- Li$_2$HSeCl [Imma, no. 74]: DFT (PBE) hole effective mass m$_h$* harmonically averaged over directions 1.129 m_e, shear modulus (VRH average) 4.88 GPa, Hill-averaged Young's modulus 12.98 GPa, highest zone-center phonon frequency of the computed cell 2351 cm^-1, Poisson's ratio (Voigt–Reuss–Hill average) 0.330, polycrystalline P-wave velocity 3.057 km/s
- PbZnS$_2$ [R$\bar{3}$m, no. 166]: DFT (PBEsol) formation energy -0.50 eV atom⁻¹